First-principles data

With transition-state theory on ωB97M-V//r2SCAN+rVV10, we obtain for the reaction O-[C4H12NSi]* + Ru(dmpd)2 → O-Ru(dmpd)* + [C4H12NSi]dmpd (Ru(dmpd)2 = bis(2,4-dimethylpentadienyl)ruthenium) at a full inhibitor layer of bis(dimethylamino)dimethylsilane (bound by SiMe2(NMe2)2 + H* → SiC4H12N* + C2H7N; 2.1 per nm²) on amorphous SiO2 surface with an OH density of 4.1 nm⁻² (1.45 nm² supercell, gas pressure 10 Pa) (remark: not checked against measurements; a higher saddle may lie on the way; a spectator ligand has slipped on or left its metal; one patch of a glass that a learned potential made; the slab has a lower form; with estimated vibrations) a log k (base 10, k in s⁻¹) for the surface reaction from the adsorbed state at 250 °C of -31.8.